First-principles data

PET-OMAD-S (machine-learned potential) run on Al2Li3 in R-3m finished: ΔE_f = -0.18 eV atom⁻¹
DFT (LDA) run on CoRuAl2 in P4/mmm, 2 + 2 superlattice finished: ΔE_f = -0.65 eV atom⁻¹